Relaxed structures from a DFT study of interstitial W in MgZn7Se8 (F-43m)

They can include metastable forms and reference structures, such as a clean host or a free molecule. Learned potentials proposed many of the starting structures, and made any amorphous part.

A periodic cell (Mg4Se32WZn28, charge +6), relaxed in DD-RSH-CAM with forces of up to 0.15 eV/Å left:
65
Lattice="0 11.4043 0 -11.4043 0 0 0 0 11.4043" pbc="T T T"
Se -9.995 1.433 1.429
Se -10.015 7.142 1.432
Se -4.349 7.178 1.42
Se -7.17 9.931 1.443
Se -1.466 9.928 1.404
Se -4.527 1.493 1.514
Se -7.238 4.188 1.53
Se -1.434 4.262 1.452
Zn -2.654 6.07 2.608
Zn -8.739 11.235 2.69
W -5.843 2.867 2.848
Zn -11.253 2.85 2.865
Zn -2.857 2.864 2.857
Zn -5.726 8.554 2.856
Zn -0.037 8.558 2.854
Zn -8.725 5.871 3.014
Zn -2.657 11.042 3.1
Se -7.232 1.551 4.165
Se -4.53 4.2 4.225
Se -1.444 1.455 4.258
Se -9.997 4.287 4.284
Se -7.171 7.191 4.271
Se -1.478 7.2 4.3
Se -4.36 9.944 4.29
Se -10.02 9.978 4.282
Mg -0.042 5.745 5.731
Zn -8.622 8.567 5.747
Zn -2.926 8.567 5.728
Mg -5.747 11.359 5.761
Zn -8.738 3.023 5.882
Zn -11.314 11.239 5.881
Zn -6.039 6.01 6.009
Zn -2.655 2.608 6.078
Se -10.019 1.433 7.14
Se -1.51 9.973 7.144
Se -4.361 1.425 7.178
Se -7.169 4.271 7.188
Se -1.469 4.309 7.19
Se -10.007 7.165 7.164
Se -4.3 7.155 7.153
Se -7.216 9.962 7.159
Zn -5.727 2.86 8.566
Zn -0.036 2.861 8.558
Zn -8.622 5.746 8.565
Zn -2.917 5.728 8.564
Zn -5.757 8.561 8.559
Zn -0.046 8.559 8.558
Zn -8.622 11.373 8.553
Zn -2.925 11.389 8.55
Se -7.171 1.445 9.931
Se -1.477 1.414 9.916
Se -4.35 4.296 9.943
Se -10.016 4.283 9.977
Se -1.501 7.145 9.972
Se -7.216 7.162 9.954
Se -10.007 9.955 9.954
Se -4.301 9.968 9.966
Zn -2.655 3.104 11.049
Zn -6.036 11.118 11.116
Zn -11.314 5.873 11.246
Zn -8.723 2.705 11.252
Mg -5.74 5.77 11.351
Zn -8.62 8.553 11.371
Zn -2.914 8.552 11.388
Mg -0.04 11.391 11.374

A periodic cell (Mg4Se32WZn28, charge +5, net moment 1 μB), relaxed in DD-RSH-CAM with forces of up to 0.15 eV/Å left:
65
Lattice="0 11.4043 0 -11.4043 0 0 0 0 11.4043" pbc="T T T"
Se -9.992 1.435 1.432
Se -1.439 4.277 1.438
Se -10.017 7.147 1.433
Se -4.342 7.191 1.425
Se -7.178 9.947 1.446
Se -1.474 9.943 1.411
Se -4.473 1.486 1.498
Se -7.202 4.256 1.458
Zn -2.74 5.997 2.678
Zn -8.711 11.279 2.738
W -5.876 2.873 2.841
Zn -11.267 2.854 2.86
Zn -2.842 2.857 2.86
Zn -5.747 8.555 2.859
Zn -0.051 8.558 2.854
Zn -8.697 5.832 2.973
Zn -2.727 11.108 3.046
Se -7.196 1.492 4.225
Se -4.47 4.21 4.24
Se -1.44 1.443 4.274
Se -9.995 4.284 4.279
Se -7.175 7.171 4.274
Se -1.485 7.184 4.293
Se -4.348 9.929 4.29
Se -10.023 9.972 4.283
Mg -0.039 5.739 5.725
Zn -8.616 8.556 5.741
Zn -2.918 8.553 5.729
Zn -8.707 2.974 5.833
Mg -5.728 11.357 5.764
Zn -5.958 5.916 5.922
Zn -11.324 11.25 5.874
Zn -2.74 2.676 6.004
Se -10.023 1.438 7.146
Se -4.313 7.149 7.15
Se -1.509 9.971 7.147
Se -4.349 1.425 7.192
Se -7.179 4.269 7.17
Se -1.478 4.303 7.173
Se -10.012 7.166 7.163
Se -7.219 9.966 7.154
Zn -5.748 2.858 8.562
Zn -0.053 2.863 8.558
Zn -8.617 5.742 8.554
Zn -2.909 5.727 8.557
Zn -5.772 8.567 8.553
Zn -0.051 8.556 8.562
Zn -8.617 11.38 8.56
Zn -2.916 11.392 8.564
Se -7.176 1.442 9.948
Se -1.486 1.425 9.937
Se -4.343 4.292 9.928
Se -7.223 7.171 9.947
Se -10.017 4.281 9.969
Se -1.5 7.142 9.976
Se -10.013 9.957 9.954
Se -4.313 9.971 9.97
Zn -2.751 3.03 11.13
Zn -5.956 11.201 11.207
Zn -8.696 2.745 11.288
Mg -5.721 5.791 11.331
Zn -11.325 5.854 11.263
Zn -8.617 8.563 11.376
Zn -2.91 8.561 11.391
Mg -0.04 11.398 11.381

A periodic cell (Mg4Se32WZn28, charge +4, net moment 2 μB), relaxed in DD-RSH-CAM with forces of up to 0.12 eV/Å left:
65
Lattice="0 11.4043 0 -11.4043 0 0 0 0 11.4043" pbc="T T T"
Se -9.997 1.426 1.426
Se -1.433 4.291 1.425
Se -10.022 7.148 1.441
Se -4.34 7.184 1.425
Se -7.179 9.955 1.446
Se -1.493 9.954 1.425
Se -4.37 1.471 1.475
Se -7.255 4.267 1.451
W -5.849 2.883 2.832
Zn -2.826 5.92 2.752
Zn -8.662 11.332 2.78
Zn -11.262 2.85 2.868
Zn -2.787 2.846 2.855
Zn -8.67 5.795 2.94
Zn -5.749 8.553 2.861
Zn -0.059 8.566 2.853
Zn -2.824 11.186 2.974
Se -7.235 1.486 4.23
Se -4.366 4.24 4.241
Se -1.438 1.424 4.295
Se -9.999 4.292 4.293
Se -7.174 7.155 4.278
Se -1.497 7.182 4.276
Se -4.349 9.933 4.296
Se -10.016 9.973 4.271
Mg -0.055 5.746 5.727
Zn -8.612 8.556 5.731
Zn -2.909 8.559 5.721
Mg -5.756 11.381 5.743
Zn -8.664 2.935 5.789
Zn -2.825 2.75 5.93
Zn -5.921 5.882 5.897
Zn -11.312 11.253 5.865
Se -10.019 1.444 7.145
Se -4.306 7.146 7.147
Se -1.499 9.973 7.146
Se -4.346 1.425 7.186
Se -7.179 4.269 7.164
Se -1.491 4.291 7.169
Se -10.009 7.167 7.163
Se -7.219 9.966 7.155
Zn -5.764 8.565 8.549
Zn -5.749 2.854 8.566
Zn -0.059 2.863 8.555
Zn -8.615 5.733 8.555
Zn -2.906 5.72 8.565
Zn -0.05 8.555 8.565
Zn -8.615 11.391 8.562
Zn -2.909 11.401 8.558
Se -1.497 1.44 9.939
Se -4.344 4.293 9.938
Se -7.223 7.175 9.946
Se -7.175 1.438 9.963
Se -10.019 4.275 9.969
Se -1.493 7.139 9.98
Se -10.01 9.958 9.955
Se -4.304 9.968 9.967
Zn -2.827 2.966 11.198
Zn -5.928 11.21 11.224
Zn -8.668 2.778 11.326
Zn -11.328 5.84 11.277
Mg -5.752 5.771 11.354
Zn -8.618 8.562 11.389
Zn -2.905 8.555 11.399
Mg -0.053 11.396 11.377

A periodic cell (Mg4Se32WZn28, charge +3, net moment 3 μB), relaxed in DD-RSH-CAM:
65
Lattice="0 11.4043 0 -11.4043 0 0 0 0 11.4043" pbc="T T T"
Zn -5.737 0.045 0.048
Mg -0.017 0.024 0.015
Zn -2.853 2.845 0.022
Zn -8.606 8.598 0.02
Zn -8.529 2.817 0.057
Zn -0.053 5.734 0.051
Zn -2.82 8.532 0.055
Se -4.283 1.432 1.432
Se -1.435 4.278 1.433
Se -9.961 7.131 1.436
Se -7.132 9.956 1.433
Se -9.964 1.46 1.461
Se -7.153 4.292 1.455
Se -4.29 7.158 1.459
Se -1.456 9.967 1.454
Zn -2.848 0.02 2.846
Zn -8.525 0.054 2.816
Zn -5.737 2.819 2.816
Zn -2.817 5.74 2.815
Zn -0.057 8.532 2.818
Zn -0.024 2.846 2.851
Zn -8.605 5.655 2.86
Zn -5.667 8.597 2.866
Se -4.165 4.173 4.163
Se -10.098 10.107 4.158
Se -1.434 1.432 4.281
Se -7.154 1.46 4.287
Se -9.984 4.253 4.258
Se -1.461 7.158 4.287
Se -4.255 9.982 4.253
Se -7.137 7.129 4.408
Zn -5.51 5.501 5.508
Zn -8.761 8.752 5.479
Zn -0.05 0.044 5.735
Zn -2.819 2.819 5.735
Zn -8.605 2.855 5.663
Mg -11.393 5.705 5.697
Zn -2.868 8.597 5.665
Mg -5.699 11.393 5.697
Se -9.959 1.433 7.134
Se -7.13 4.408 7.128
W -7.136 7.137 7.134
Se -4.409 7.129 7.135
Se -1.435 9.956 7.13
Se -4.289 1.46 7.152
Se -1.457 4.291 7.15
Se -9.824 7.166 7.16
Se -7.163 9.823 7.161
Zn -2.818 0.054 8.523
Zn -0.059 2.817 8.527
Zn -8.603 0.011 8.601
Zn -5.665 2.855 8.603
Zn -2.861 5.655 8.603
Zn -0.022 8.598 8.604
Zn -8.755 5.473 8.753
Zn -5.481 8.751 8.759
Se -7.162 7.167 9.822
Se -7.136 1.433 9.958
Se -1.463 1.46 9.962
Se -4.26 4.254 9.982
Se -1.438 7.131 9.959
Se -9.971 9.965 9.969
Se -10.107 4.159 10.105
Se -4.16 10.107 10.097
Mg -5.699 5.705 11.391

A periodic cell (Mg4Se32WZn28, charge +2, net moment 2 μB), relaxed in DD-RSH-CAM:
65
Lattice="0 11.4043 0 -11.4043 0 0 0 0 11.4043" pbc="T T T"
Mg -0.02 0.03 0.018
Zn -8.531 2.841 0.027
Zn -2.852 2.86 0.021
Zn -0.028 5.742 0.026
Zn -2.827 8.537 0.048
Zn -8.591 8.586 0.012
Zn -5.73 0.038 0.05
Se -4.28 1.441 1.436
Se -9.963 1.482 1.445
Se -1.425 4.295 1.423
Se -9.958 7.13 1.446
Se -7.128 9.956 1.438
Se -7.157 4.286 1.463
Se -4.291 7.165 1.462
Se -1.459 9.969 1.457
Zn -8.527 0.06 2.798
Zn -5.73 2.83 2.832
Zn -2.82 5.748 2.818
Zn -0.049 8.537 2.825
Zn -2.855 0.018 2.853
Zn -0.023 2.859 2.851
Zn -8.581 5.675 2.893
Zn -5.693 8.575 2.894
Se -4.18 4.207 4.178
Se -10.087 10.116 4.152
Se -7.148 1.442 4.276
Se -1.438 1.441 4.278
Se -9.98 4.247 4.268
Se -1.464 7.165 4.289
Se -4.258 9.976 4.256
Se -7.147 7.135 4.418
Zn -8.765 8.741 5.495
Zn -5.568 5.484 5.565
Zn -0.052 0.039 5.728
Zn -8.6 2.827 5.671
Zn -2.834 2.83 5.728
Mg -11.396 5.708 5.706
Zn -2.896 8.575 5.691
Mg -5.719 11.364 5.717
Se -9.967 1.411 7.142
Se -4.279 1.442 7.147
Se -7.103 4.288 7.101
Se -4.42 7.134 7.145
Se -9.882 7.213 7.121
Se -1.44 9.957 7.126
Se -1.465 4.286 7.155
W -7.173 7.099 7.171
Se -7.168 9.805 7.166
Zn -2.8 0.06 8.525
Zn -0.028 2.841 8.529
Zn -5.673 2.827 8.598
Zn -2.895 5.675 8.578
Zn -0.015 8.586 8.589
Zn -8.582 11.361 8.581
Zn -8.662 5.512 8.659
Zn -5.496 8.741 8.763
Se -7.123 7.213 9.879
Se -7.144 1.411 9.965
Se -1.447 1.483 9.961
Se -10.046 4.227 10.044
Se -4.27 4.247 9.977
Se -1.448 7.129 9.956
Se -9.985 9.961 9.982
Se -4.153 10.116 10.085
Mg -5.708 5.708 11.394

A periodic cell (Mg4Se32WZn28, charge +1, net moment 1 μB), relaxed in DD-RSH-CAM:
65
Lattice="0 11.4043 0 -11.4043 0 0 0 0 11.4043" pbc="T T T"
Zn -5.733 0.039 0.049
Mg -0.012 0.029 0.01
Zn -8.53 2.848 0.011
Zn -2.856 2.852 0.022
Zn -0.031 5.737 0.03
Zn -2.83 8.556 0.037
Se -4.29 1.448 1.45
Se -9.958 1.483 1.442
Se -1.433 4.289 1.431
Se -9.975 7.137 1.436
Se -7.133 9.959 1.43
Se -7.158 4.286 1.457
Se -4.273 7.167 1.455
Se -1.462 9.985 1.46
Zn -8.529 0.048 2.803
Zn -2.835 5.741 2.833
Zn -0.039 8.555 2.828
Zn -2.869 0.016 2.868
Zn -5.732 2.855 2.855
Zn -0.024 2.851 2.854
Zn -8.592 5.689 2.881
Zn -5.707 8.557 2.885
Se -4.23 4.259 4.228
Se -10.075 10.111 4.176
Se -7.146 1.437 4.275
Se -1.452 1.448 4.288
Se -9.977 4.238 4.262
Se -7.183 7.153 4.339
Se -1.457 7.167 4.27
Se -4.26 9.956 4.258
Zn -8.75 8.677 5.494
Zn -5.617 5.586 5.616
Zn -0.051 0.04 5.731
Zn -8.584 2.834 5.685
Zn -2.857 2.855 5.731
Mg -11.389 5.716 5.698
Zn -2.886 8.557 5.704
Mg -5.726 11.345 5.724
Se -9.963 1.405 7.144
Se -4.277 1.437 7.144
Se -7.13 4.256 7.127
W -7.151 7.093 7.149
Se -9.901 7.201 7.112
Se -1.432 9.96 7.131
Se -1.458 4.286 7.156
Se -4.339 7.153 7.18
Se -7.162 9.794 7.16
Zn -2.806 0.049 8.527
Zn -0.013 2.848 8.528
Zn -5.687 2.834 8.582
Zn -2.882 5.69 8.59
Zn -11.394 8.556 8.568
Zn -8.566 11.332 8.564
Zn -8.653 5.568 8.651
Zn -5.495 8.676 8.747
Se -7.114 7.201 9.898
Se -7.146 1.405 9.962
Se -1.444 1.483 9.956
Se -10.037 4.247 10.035
Se -4.264 4.238 9.975
Se -1.438 7.137 9.974
Se -9.984 9.954 9.981
Se -4.178 10.111 10.073
Mg -5.701 5.716 11.387
Zn -8.57 8.557 11.391

A periodic cell (Mg4Se32WZn28), relaxed in DD-RSH-CAM:
65
Lattice="0 11.4043 0 -11.4043 0 0 0 0 11.4043" pbc="T T T"
Zn -5.687 0.021 0.01
Zn -8.623 2.822 0.007
Mg -5.682 5.689 0.027
Zn -0.028 5.678 0.027
Se -10.068 1.379 1.397
Se -4.287 1.454 1.45
Se -7.179 4.234 1.432
Se -9.992 7.141 1.418
Se -4.229 7.182 1.438
Se -7.141 9.993 1.418
Se -1.388 10.062 1.386
W -1.461 1.455 1.458
Se -1.466 4.28 1.466
Zn -8.543 5.728 2.815
Zn -5.726 8.548 2.818
Zn -11.401 8.617 2.825
Zn -8.617 11.395 2.831
Zn -5.715 2.876 2.866
Zn -2.881 5.713 2.88
Zn -2.948 11.333 2.942
Zn -11.335 2.95 2.956
Se -7.18 1.441 4.227
Se -1.439 7.182 4.228
Se -1.453 1.453 4.282
Se -9.89 4.287 4.279
Se -4.301 4.295 4.299
Se -7.127 7.13 4.262
Se -4.283 9.898 4.281
Se -9.984 9.98 4.297
Mg -5.683 0.039 5.682
Zn -0.013 0.021 5.682
Zn -8.546 2.822 5.724
Zn -2.868 2.876 5.712
Zn -5.72 5.714 5.718
Mg -0.028 5.69 5.682
Zn -8.549 8.546 5.7
Zn -2.819 8.549 5.724
Se -9.992 1.426 7.14
Se -7.131 4.266 7.13
Se -9.947 7.111 7.116
Se -4.263 7.13 7.124
Se -7.109 9.951 7.107
Se -1.419 9.994 7.139
Se -4.227 1.442 7.179
Se -1.433 4.233 7.177
Zn -8.499 0.007 8.495
Zn -5.725 2.821 8.544
Zn -2.816 5.728 8.54
Zn -5.701 8.546 8.547
Zn -0.001 8.504 8.503
Zn -0.009 2.822 8.622
Zn -8.559 5.686 8.558
Zn -2.833 11.395 8.616
Se -9.814 9.824 9.813
Se -4.279 4.287 9.888
Se -7.116 7.11 9.945
Se -7.143 1.426 9.989
Se -9.993 4.288 9.992
Se -1.419 7.141 9.991
Se -4.3 9.98 9.983
Se -1.396 1.377 10.067
Mg -11.226 11.226 11.227
Zn -2.955 2.949 11.331
Zn -8.504 8.502 11.403
Zn -2.826 8.616 11.399

A periodic cell (Mg4Se32WZn28, charge -1, net moment 1 μB), relaxed in DD-RSH-CAM with forces of up to 0.14 eV/Å left:
65
Lattice="0 11.4043 0 -11.4043 0 0 0 0 11.4043" pbc="T T T"
Mg -0.015 0.002 0.034
Zn -8.51 2.845 0.034
Zn -11.375 5.717 0.02
Mg -5.688 5.68 0.035
Zn -8.531 8.562 0.019
Zn -2.841 8.584 0.035
Se -4.294 1.42 0.89
Se -9.945 1.456 1.446
Se -9.95 7.143 1.444
Se -4.233 7.152 1.447
Se -7.144 4.259 1.505
Se -1.386 4.304 1.476
Se -7.07 10.024 1.455
Se -1.434 9.953 1.508
Zn -11.342 2.864 2.893
Zn -8.563 5.697 2.874
Zn -2.819 5.759 2.892
Zn -5.732 8.448 2.87
Zn -11.393 8.534 2.872
Zn -8.648 11.362 2.87
Zn -2.618 0.108 2.994
W -5.124 0.572 2.95
Zn -5.575 3.086 2.99
Se -9.923 4.282 4.302
Se -7.173 7.107 4.314
Se -1.405 7.176 4.303
Se -9.985 9.921 4.316
Se -7.268 1.269 4.355
Se -1.228 1.511 4.424
Se -4.171 4.469 4.424
Se -4.429 9.831 4.36
Zn -3.749 1.947 4.705
Zn -8.497 2.901 5.749
Zn -8.56 8.532 5.749
Zn -2.788 8.604 5.744
Zn -11.302 0.013 5.766
Mg -0.061 5.63 5.802
Zn -5.674 5.794 5.765
Mg -5.709 11.393 5.886
Se -1.546 4.146 7.091
Se -9.931 1.483 7.162
Se -4.191 1.501 7.183
Se -7.084 4.327 7.164
Se -9.966 7.127 7.187
Se -4.206 7.169 7.158
Se -7.195 9.901 7.241
Se -1.363 10.01 7.166
Zn -0.012 2.966 8.496
Zn -2.725 5.682 8.492
Zn -8.598 0.003 8.556
Zn -2.819 0.052 8.551
Zn -5.641 2.87 8.553
Zn -8.552 5.705 8.597
Zn -11.388 8.54 8.597
Zn -5.683 8.501 8.555
Se -7.176 1.464 9.902
Se -1.361 1.471 9.931
Se -4.222 4.335 9.926
Se -4.222 9.92 9.904
Se -9.951 4.277 10.025
Se -7.133 7.144 10.001
Se -1.412 7.142 10.026
Se -9.954 9.96 10.003
Zn -5.784 11.308 11.147
Zn -2.7 2.996 11.276

A periodic cell (Mg4Se32WZn28, charge -1, net moment 3 μB), relaxed in DD-RSH-CAM:
65
Lattice="0 11.4043 0 -11.4043 0 0 0 0 11.4043" pbc="T T T"
Zn -11.377 5.732 0.007
Mg -5.658 5.679 0.04
Zn -8.502 8.558 0.015
Zn -2.823 8.565 0.016
Se -4.584 1.818 1.073
Se -9.919 1.484 1.433
Se -9.937 7.15 1.429
Se -1.29 9.87 1.401
Se -7.216 4.321 1.463
Se -1.375 4.314 1.462
Se -4.222 7.169 1.465
Se -7.067 10.039 1.477
Zn -2.555 11.385 2.81
Zn -8.62 0.007 2.879
Zn -11.331 2.889 2.876
Zn -8.592 5.715 2.886
Zn -2.844 5.71 2.89
Zn -5.736 8.449 2.885
Zn -11.337 8.519 2.899
W -5.037 0.251 3.003
Zn -5.766 3.023 2.953
Se -7.242 1.441 4.294
Se -1.212 1.439 4.311
Se -9.949 4.302 4.311
Se -4.244 4.341 4.331
Se -7.164 7.079 4.318
Se -1.4 7.146 4.28
Se -9.939 9.945 4.328
Se -4.523 9.702 4.57
Zn -3.679 1.846 4.657
Zn -5.651 5.738 5.747
Zn -11.319 0.016 5.756
Zn -8.567 2.922 5.784
Mg -0.062 5.643 5.82
Zn -8.524 8.529 5.752
Zn -2.739 8.534 5.774
Mg -5.755 0.073 5.896
Se -1.562 4.13 7.052
Se -9.968 1.476 7.184
Se -4.174 1.526 7.17
Se -7.09 4.319 7.169
Se -9.953 7.142 7.185
Se -4.221 7.146 7.173
Se -7.191 9.935 7.238
Se -1.364 10.008 7.172
Zn -2.837 0.051 8.547
Zn -0.061 2.97 8.507
Zn -2.73 5.654 8.477
Zn -8.585 0.021 8.563
Zn -5.627 2.883 8.564
Zn -8.531 5.727 8.597
Zn -11.375 8.55 8.6
Zn -5.654 8.56 8.572
Se -7.156 1.464 9.907
Se -4.196 4.329 9.936
Se -1.393 1.462 9.958
Se -9.97 4.298 9.989
Se -1.413 7.13 9.988
Se -7.094 7.16 9.994
Se -9.912 9.953 9.988
Se -4.23 9.995 9.986
Zn -5.725 0.026 11.283
Zn -2.73 2.945 11.344
Mg -11.35 0.026 11.398
Zn -8.52 2.872 11.388

A periodic cell (Mg4Se32WZn28, charge +1, net moment 1 μB), relaxed in r2SCAN with forces of up to 0.12 eV/Å left:
65
Lattice="0 11.4043 0 -11.4043 0 0 0 0 11.4043" pbc="T T T"
Zn -8.571 2.803 0.023
Zn -2.897 8.534 0.022
Zn -2.936 2.762 0.136
Zn -11.345 5.761 0.101
Se -7.166 4.243 1.423
Se -9.947 7.158 1.424
Se -1.457 9.939 1.422
Se -7.135 9.97 1.413
Se -9.96 1.438 1.473
Se -4.32 1.379 1.456
Se -1.423 4.276 1.492
Se -4.261 7.144 1.472
Zn -8.564 5.67 2.841
Zn -0.031 8.541 2.842
Zn -11.38 2.817 2.886
Zn -5.721 2.881 2.856
Zn -2.883 5.724 2.885
Zn -5.723 8.546 2.852
Zn -8.557 11.381 2.853
Zn -2.82 11.383 2.855
Se -7.153 1.454 4.215
Se -4.246 9.951 4.215
Se -1.442 1.437 4.298
Se -9.964 4.252 4.262
Se -4.264 4.26 4.299
Se -7.152 7.115 4.253
Se -1.448 7.14 4.262
Se -9.989 9.953 4.253
Zn -8.508 2.877 5.659
Zn -5.746 5.676 5.668
Zn -8.572 8.532 5.685
Zn -2.824 8.597 5.659
Mg -5.709 11.396 5.675
Zn -0.025 11.359 5.668
Zn -2.865 2.835 5.766
Mg -0.031 5.669 5.76
Se -9.879 1.338 7.007
Se -4.362 7.226 7.008
Se -7.134 4.278 7.141
Se -9.958 7.147 7.148
Se -7.168 9.937 7.125
Se -1.422 9.97 7.141
Se -4.263 1.437 7.166
Se -1.478 4.223 7.32
Zn -11.193 2.666 8.446
Zn -3.034 5.912 8.447
Zn -2.869 -0.001 8.537
Zn -5.701 2.832 8.537
Zn -8.586 5.705 8.537
Zn -11.397 8.521 8.537
Zn -5.741 8.579 8.553
Zn -8.526 11.364 8.554
Se -1.411 1.489 9.872
Se -10.004 4.209 9.949
Se -4.211 4.288 9.873
Se -7.165 7.139 9.927
Se -1.491 7.102 9.949
Se -9.964 9.939 9.928
Se -7.132 1.427 9.967
W -1.459 4.242 10.015
Se -4.274 9.972 9.967
Mg -11.399 0.013 11.386
Mg -5.686 5.705 11.386
Zn -8.537 8.564 11.361
Zn -5.727 11.377 11.372
